DFT results

| crystal | symmetry | method | result |
|---|---|---|---|
| β-magnesium pyrovanadate | - | r2SCAN meta-GGA | energy of the self-trapped hole level above the valence band maximum 1.90 eV; energy gain upon hole self-trapping 0.734 eV |
| Ca24BiCo5O36 | P-3 | r²SCAN+U | V/N 12 Å³/atom |
| Gd7 Lu1 Ni8 O16 | #2 | HSE06 hybrid DFT | calculated electronic band gap 2.6 eV |
| Sr2CuO3 | Immm | r²SCAN+U+rVV10 | ΔE_f -2.4 eV/atom |
| Al4 Ge1 Te4 | #82 | r²SCAN+rVV10 | G-modulus 25 GPa; Young modulus 63 GPa |
| Bi1 Ca8 In15 O32 | #166 | r²SCANh | calculated electronic band gap 2.5 eV |
| AgMnPO4 | P-1 | r²SCAN+U | ΔE_f -2.0 eV/atom |
| Cu4CdSi2S7 | Cc | r2SCAN meta-GGA | G-modulus 33 GPa; Young modulus 88 GPa |